First-principles data

Q: What does HSE06 ΔSCF on r2SCAN+rVV10 geometries give for a surface Si atom (bonded to 3 O, and to 2 O of the adsorbate; 1.4 Å below the adsorbate-free surface's top heavy atom) beside reacted acetylacetone (enol) (split into C5H7O2 (on Si) and H (on O)) on dried amorphous SiO2 substrate with exposed, strained silicon sites and 1.4 × 10¹⁴ free OH groups per cm² (adsorbed at a surface density of 0.69 × 10¹⁴ per cm²) (remark: its lab check passed, but had no case like this; one small patch, and a learned potential made the glass; the surface is metastable, as it has a lower form; other products may be lower)?
A: The EB(Si 2p3/2) (adsorbate-free surface E_vac = 0, calibrated to one experimental line) is 109.41 eV and the XPS chemical shift of Si 2p3/2 from the substrate component is 0.56 eV.

Task: estimate the rev-vdW-DF2 on r2SCAN+rVV10 geometries result for one He atom in amorphous Si28B6P4O75 (BPSG, 3 B : 2 P : 14 Si) (most favorable site in one cell, center to nearest glass atom 3.08 Å before insertion, shortest contact after insertion 3.08 Å for He–O) (remark: not checked against measurements; the glass is a bond-switching model).
Answer: binding energy of the dissolved species in the host (free gas as zero, negative if bound) -0.06 eV

Q: What does PBE0-D3(BJ)//ωB97X-D3(BJ) give for the gas-phase dissociative ionization e⁻ + RuBr2(CO)4 → RuBr(CO)4⁺ + Br + 2 e⁻ (remark: not checked against measurements)?
A: The 0 K thermochemical limit for the reaction is 10.22 eV.

Task: estimate the rev-vdW-DF2//r2SCAN+rVV10 result for TiCl4 adsorbed on 4H-SiC(0001), with one H on each top Si atom (coverage 1.02 per nm², intact) (remark: not checked against measurements).
Answer: binding energy to the surface (negative if bound) -0.29 eV

Q: What does ωB97M-V//ωB97X-D3(BJ) give for the gas-phase dissociative electron attachment e⁻ + Ta(iPr)F4 → TaF4 + iPr⁻ (remark: not checked against measurements)?
A: The 0 K thermochemical limit for the reaction is 2.99 eV.

Q: What does r2SCAN+rVV10 give for free-standing monolayer h-BN with a 21.8° tilt boundary of pentagons and heptagons, with B-B bonds (periodic boundary conditions, 96-atom sheet) (remark: the cell has a second, opposite boundary)?
A: The highest filled level relative to the vacuum (upper face) is -5.38 eV and the lowest empty level relative to the vacuum (upper face) is -2.06 eV.

Task: estimate the r2SCAN+rVV10//rev-vdW-DF2 result for the step from cyclo[CCCH2CH2CHCHCHCH2]* and O* (initial state) to cyclo[CCCH2CH2CCHCHCH2]* and OH* (final state) on the Rh(211) facet (remark: not checked against measurements; the slab's lower magnetic state isn't used).
Answer: reaction energy at infinite separation of the adsorbed species 0.12 eV

Task: estimate the LDA on r2SCAN+rVV10 geometries result for wurtzite AlN with Hf replacing Al at the 180° domain wall on (11-20) (armchair polarity-inversion boundary, defect charge +1, one per 107 Å² of interface, migration without kinks or bulging) (remark: not checked against measurements).
Answer: Eb of the pristine domain wall (same wall area) 1.946 eV

Task: estimate the HSE06 result for the Ta_Si defect in β-Si3N4 [No. 176] (charge 0, spin 1/2, about Cs symmetry, nucleus: N with 2 Si at 1.72 Å and 1 Ta at 2.01 Å, 2.01 Å from the atom with the most spin).
Answer: nitrogen-14 hyperfine interaction tensor eigenvalue closest to zero 2.74 MHz, ¹⁴N principal hyperfine coupling constant (middle by magnitude) -3.50 MHz, largest-magnitude principal value of the ¹⁴N hyperfine tensor -3.76 MHz and part of the ¹⁴N hyperfine constant a_iso due to core-electron spin polarization -1.68 MHz

Task: estimate the PBEsol ΔSCF on r2SCAN geometries result for S on C's site in C [Fd-3m] (charge +2, atom: C with 3 C at 1.54 Å and 1 S at 1.70 Å, 1.7 Å from the defect) (remark: such values missed their lab check).
Answer: ΔEB(C 1s) relative to the perfect crystal 2.82 eV

Task: estimate the HISS result for Cl_O in amorphous In-Zn oxide (In:Zn = 1:1) (fourfold oxygen site, In–O bonds of 2.08, 2.09, 2.26 and 2.33 Å before substitution, εF at the CBM, ½Cl2 and ½O2 as references) (remark: a learned potential made the glass; not checked against measurements; one site in one model; includes a lasting rearrangement of the glass).
Answer: formation energy at charge +1 1.80 eV

Task: estimate the scalar-relativistic LDA result for a single gas-phase pair of neutral Rb and Zr atoms (energies in the center-of-mass system, collision at zero impact parameter, lowest state found) (remark: not checked against measurements).
Answer: distance of closest approach r0 at E = 1 eV 2.190 angstrom, distance of closest approach r0 at E = 3 eV 2.009 angstrom, distance of closest approach r0 at E = 10 eV 1.751 angstrom, distance of closest approach r0 at E = 30 eV 1.481 angstrom, distance of closest approach r0 at E = 100 eV 1.172 angstrom and distance of closest approach r0 at E = 300 eV 0.900 angstrom

Q: What does B3LYP-D4/C-PCM give for the intermediate in the aqueous cleavage of the Si-H bond of Si(GeH3)(SiH3)(OH)-H (a cluster model of SiGe) by HF (3 further explicit waters, etchant at 1 mol/L, associative path; at this point: adduct)?
A: The internuclear distance of the scissile Si–H bond to the leaving group is 1.489 angstrom, the silicon–fluorine distance in the new bond is 1.785 angstrom and the angle θ between the newly formed bond and the bond to the leaving group (LG) is 89 °.

Q: What does r²SCAN give for an O atom (bonded to 3 In and 1 Ga; 3.62 Å from the defect) at an O vacancy holding one H (charge +1; as H on metal; the missing O was bonded to 3 In; nearest metals In at 2.0 Å, In at 2.3 Å, In at 2.5 Å, Zn at 3.6 Å and In at 3.7 Å) in amorphous In-Ga-Zn oxide (In:Ga:Zn = 3:1:2) (remark: not checked against measurements; a learned potential made the glass; without the cell's charged background, about 0.2 eV higher per unit of positive charge; with the core hole its sign may differ)?
A: The O 1s binding energy shift without final-state effects, relative to the O average in the defect-free film is -0.17 eV and the initial-state O 1s core-level shift (CLS) from the same atom's binding energy in the pristine structure is 0.03 eV.

Q: What does r2SCAN+rVV10 give for a wurtzite GaN(0001) slab between two RhAl(110) contacts held at equal potential (8 cation planes thick, CsCl-type RhAl strained to fit the film, abrupt single-domain model, at the interface that the polarization points away from) (remark: not checked against measurements; the electrode is strained by up to 7.4%)?
A: The Ga(film)–Al(electrode) contacts per unit interface area is 2.3 per nm², the minimum Ga(film)–Al(electrode) interatomic distance d_min is 2.70 angstrom, the mean contact distance between the film's gallium and the electrode's aluminum atoms is 2.70 angstrom, the Ga(film)–Rh(electrode) contacts per unit interface area is 4.6 per nm², the minimum Ga(film)–Rh(electrode) interatomic distance d_min is 3.03 angstrom and the mean contact distance between the film's gallium and the electrode's rhodium atoms is 3.03 angstrom.

Task: estimate the HSE06 on r2SCAN geometries result for a Zn atom (bonded to 4 O at 1.90 to 2.01 Å) in a-In-Zn-O (cation ratio In:Zn = 1:5) (sample 2, generated by quenching, no defect introduced) (remark: such values missed their lab check; a learned potential made the glass).
Answer: QCC C_Q for Zn-67 -23.4 MHz

Q: What does scalar-relativistic MP2 give for a single gas-phase pair of neutral Li and Cu atoms (energies in the center-of-mass system, collision at zero impact parameter, lowest state found) (remark: not checked against measurements)?
A: The distance of closest approach r0 at E = 1 eV is 1.459 angstrom, the distance of closest approach r0 at E = 3 eV is 1.312 angstrom, the distance of closest approach r0 at E = 10 eV is 1.070 angstrom, the distance of closest approach r0 at E = 30 eV is 0.845 angstrom, the distance of closest approach r0 at E = 100 eV is 0.619 angstrom and the distance of closest approach r0 at E = 300 eV is 0.4239 angstrom.

Q: What does rev-vdW-DF2 give for one S atom filling a monovacancy 3.7 Å beneath the Cu(110) surface (remark: this method missed its lab check on pure metals)?
A: The energy to replace one copper atom with sulfur, using gaseous H2S minus H2 as the source and solid copper as the sink is 0.57 eV.

Task: estimate the scalar-relativistic CCSD(T) result for a single gas-phase pair of neutral P and Ag atoms (lowest-lying state found, measured from the free-atom dissociation limit) (remark: not checked against measurements).
Answer: potential energy of interaction with the atoms 0.25 Å apart 7623.6 eV, potential energy of interaction with the atoms 0.3 Å apart 5058.6 eV, potential energy of interaction with the atoms 0.35 Å apart 3520.3 eV, potential energy of interaction with the atoms 0.4 Å apart 2469.3 eV, potential energy of interaction with the atoms 0.45 Å apart 1767.7 eV and potential energy of interaction with the atoms 0.5 Å apart 1299.0 eV

Task: estimate the harmonic transition-state theory on optB88-vdW//rev-vdW-DF2 result for the reaction Cu(hfac)2* → Cu(CF3C(O)CC(CF3)O)(hfac)* + H* on Al-terminated θ-CuAl2(001) precovered with 21.9 Cu per nm² (1.83 nm² cell, hfac: hexafluoroacetylacetonate) (remark: the same calculation in rev-vdW-DF2 missed its lab check on clean surfaces' barriers; the surface itself rearranges; counts from the reactant's rearranged layer; the layer is metastable; may be too fast, as any rise to the separated fragments isn't counted).
Answer: common logarithm of the reaction probability per molecule striking the surface from the gas at 300 °C 0.0

Q: What does r²SCAN give for amorphous Si3N4 with one added Ga atom (total cell charge +2, mean over cells of the lowest-energy site) (remark: this method missed its lab check; a learned potential made the glass; the guest binds to a flaw of the glass in some cells; charge or spin leaves the guest in some cells)?
A: The nearest-neighbour distance from Ga is 1.91 angstrom.

Task: estimate the B2GP-PLYP-D3(BJ)//ωB97X-D3(BJ) result for gaseous Hf(NMe2)2 (name: bis(dimethylamido)hafnium) (remark: not checked against measurements; more diffuse functions might bind the anion more; the ion is at best metastable).
Answer: EA (adiabatic) -0.06 eV and negative-ion vertical detachment energy 0.07 eV

Task: estimate the optB88-vdW on rev-vdW-DF2 geometries result for an ordered monolayer of the carboxylic acid C9H18O2 (R-COOH → RCOO* + ½ H2, R = octyl) on bare Ag(111) (4.63 molecules per nm², 1 per cell) (remark: not checked against measurements).
Answer: grafting energy per molecule from the vapour onto the ungrafted surface (favourable when negative) -1.21 eV

Task: estimate the r2SCAN-D4//ωB97X-D3(BJ) result for the gas-phase ligand exchange Pt(MeCp)(CH3)3 + SiH2I2 → Pt(MeCp)(CH3)2I + SiH2ICH3 (remark: not checked against measurements; part of the path wasn't followed, so the barrier may be higher).
Answer: enthalpy barrier at 298 K with respect to the free reactants on the singlet potential energy surface 123.9 kJ mol⁻¹

Task: estimate the transition-state theory with Eckart tunneling on ωB97M-V//ωB97X-D3(BJ) result for the gas-phase protolysis Ru(C2H5)Cp(CO)2 + H2O2 → Ru(OOH)Cp(CO)2 + C2H6 (remark: this method missed its lab check on rates).
Answer: log10 of the high-pressure-limit rate constant (cm³ molecule⁻¹ s⁻¹) at 100 °C -41.6, log10 of the high-pressure-limit rate constant (cm³ molecule⁻¹ s⁻¹) at 200 °C -35.9, log10 of the high-pressure-limit rate constant (cm³ molecule⁻¹ s⁻¹) at 300 °C -32.1 and log10 of the high-pressure-limit rate constant (cm³ molecule⁻¹ s⁻¹) at 400 °C -29.5

Task: estimate the PBEsol ΔSCF on r2SCAN+rVV10 geometries result for a C atom (bonded to O and 2 C, and to W of the surface; one of 2 alike) of intact adsorbed hexafluoroacetylacetone (enol) on clean W(110) (adsorbed at a surface density of 0.88 × 10¹⁴ per cm²) (remark: not checked against measurements).
Answer: core-level C 1s binding-energy shift (relative to C bonded to O and 2 C in gaseous Hhfac, 1.23, 1.43 and 1.54 Å from its heavy neighbours, after adding the adsorbate-free surface's work function) -3.72 eV

Q: What does r2SCAN+rVV10 give for Y in place of Hf paired with a vacancy of O at the 180° domain wall on (100) in polar orthorhombic (Pca21) HfO2 (with the tetragonal pattern kept and the polar layers in register, charge +1, defect at (0.5, 0, 0.5) and (0.25, -0.25, 0.75) of the non-polar parent's cell, 3-fold O site, one defect per 51 Å² of wall) (remark: not checked against measurements; the wall slides freely from some places; the fixed cell favours places midway through a step; uncorrected for its images' field, which can attract the wall)?
A: The energy of attraction between the defect and the domain wall (negative if they repel) is 0.616 eV.

Q: What does PW6B95-D3(BJ)//ωB97X-D3(BJ) give for the gas-phase reaction Ru(tmm)(CO)2 + SiH(OSiH3)3 → RuH(Si(OSiH3)3)(tmm)(CO)2 (second reactant: a molecular model of a hydride; surface modeled: silica; tmm: trimethylenemethane) (remark: not checked against measurements; a species has a lower, rearranged form; the bond is only partly broken in the product)?
A: The enthalpy of reaction at 298 K is -115.0 kJ mol⁻¹.

Q: What does RPBE//rev-vdW-DF2 give for SiOH adsorbed on Si-terminated hexagonal MoSi2(10-11) (remark: the same calculation in rev-vdW-DF2 missed its lab check)?
A: The formation energy taking H2O(g), SiH4(g) and H2(g) as reference states is -1.13 eV.

Task: estimate the LAK + Boltzmann transport with a constant relaxation time result for Rh2Si (rhodium silicide) [No. 62] (r²SCAN geometry, b < a < c setting) (remark: the same calculation in r2SCAN missed its lab check on Hall coefficients for a constant mean free path).
Answer: 295 K ordinary Hall coeff. (low field, B along a, − for electrons, + for holes) 0.678 ×10⁻¹⁰ m³/C, low-field ordinary Hall constant at 295 K for a field applied along the b direction (positive if hole-like) -2.59 ×10⁻¹⁰ m³/C, ordinary weak-field Hall coefficient at 295 K with the field along the c axis (negative for electron-like carriers) -2.92 ×10⁻¹⁰ m³/C and direction-averaged ordinary low-field Hall coefficient RH at 295 K (negative for electrons) -1.61 ×10⁻¹⁰ m³/C

Task: estimate the RPBE//rev-vdW-DF2 result for MoOCl4(a) → MoCl4(a) + O(a) on the Mo(110) surface with a preadsorbed hydrogen density of 10.7 atoms/nm² (A = 1.12 nm²) (remark: an adsorbed state may be short-lived; it may split as it lands; the layer rearranges into a higher form than its reference, and a lower one may exist; no saddle, as the path falls straight to the products).
Answer: E_max(proposed path) − E(adsorbed reactant) 0.19 eV

Q: What does LDA give for GaN (wurtzite), Y content 4.17% of cation sites (σ = 0, Ga46Y2N48 SQS (one configuration), lowest path found for P reversal of 48 f.u., no constraint on the path) (remark: not checked against measurements)?
A: The ferroelectric switching energy barrier is 113.4 meV per formula unit.